Calculated properties

r²SCAN predicts that Ag2ReTcO8 [I-4] has a lattice parameter a of 5.329 angstrom and a cell length c of 11.59 angstrom.
GGA-PBEsol gives BiSb [R3m] a lattice parameter a of 4.434 angstrom, a cell length c of 11.37 angstrom, a calculated density of 8.508 g/cm^3, an average nearest-neighbour interatomic distance of 3.004 angstrom and a shortest nearest-neighbor distance of 3.004 angstrom. Experimentally, BiSb (R-3m) has a density of 8.392 g/cm³ (284.15 K, specific gravity of Bi-Sb alloy).
r²SCAN predicts that Hf substituting for Sc in La3Sc [Imm2] (11.1% Hf) (remark: doubtful: the cells may differ in a second way, such as a distortion that only some of them made, so their differences needn't come from the stated change) has a lattice parameter a of 3.779 angstrom, a b lattice parameter of 11.69 angstrom, a cell length c of 6.181 angstrom and an average distance from the dopant site to its 12 nearest neighbors of 3.529 angstrom.
GGA-PBEsol predicts that HoN [Fm-3m] has a lattice parameter a of 4.780 angstrom, a calculated density of 10.88 g/cm^3, an average nearest-neighbour interatomic distance of 2.390 angstrom and a shortest nearest-neighbor distance of 2.390 angstrom. As measured, it has a = 4.874 Å (NaCl type) and a density of 10.26 g/cm³ (cubic, theoretical).